Calculated properties

harmonic transition-state theory on rev-vdW-DF2 gives CHCHCCHCH(a) → CHCHCCHC(a) + H(a) on the Ir(100) facet (remark: this method missed its lab check on barriers) a log10 kf(200 °C) in s⁻¹ of 1.8, a log10 kf(300 °C) in s⁻¹ of 3.8, a log10 kf(400 °C) in s⁻¹ of 5.3 and a log10 of the backward rate constant in site⁻¹ s⁻¹ at 300 °C and unit coverages of 6.4.
harmonic transition-state theory on optB88-vdW//rev-vdW-DF2 predicts that the reaction of adsorbed Rh(CH2CHCH2)3 with adsorbed O to give adsorbed Rh(CH2CHCH2)2 and adsorbed CH2CH(CH2)O on Rh(211) pre-covered with 7.9 O atoms per nm² (supercell area of 1.78 nm²) (remark: the same calculation in rev-vdW-DF2 missed its lab check on clean surfaces' barriers; the layer rearranges into a higher form than its reference, and a lower one may exist; the barrier may be far too high, as the path may not begin at the reactant's lowest pose; the surface itself rearranges; only an estimate, as no saddle converged; may be too fast, as any rise to the separated fragments isn't counted) has a log10 k_fwd (s⁻¹ per site, unit coverages) at 200 °C of -9.9, a log10 k_fwd (s⁻¹ per site, unit coverages) at 300 °C of -5.7 and a log10 k_fwd (s⁻¹ per site, unit coverages) at 400 °C of -2.7.